sinoite (disilicon dinitride oxide), Ni incorporated on the Si sublattice, spin magnetic moments of 4 and 3 μB in charge states 0 and -1, respectively by HISS (remark: the spin is unsure; such values missed their lab check) -> ΔE_rel at q = 0, initial geometry q = -1 0.90 eV, mean number of phonons emitted (Huang–Rhys factor) on relaxing in charge state 0 from the charge -1 geometry 13, effective phonon energy at charge 0, 0/-1 configuration coordinate 58 meV, ΔE_rel at q = -1, initial geometry q = 0 1.00 eV, mean number of phonons emitted (Huang–Rhys factor) on relaxing in charge state -1 from the charge 0 geometry 13, effective phonon energy at charge -1, 0/-1 configuration coordinate 65 meV